Simulation summary

formula	case	theory	EA [eV]
GeSe	atomically thin sheet, strained +2.25% along both in-plane axes	DFT-LDA	4.7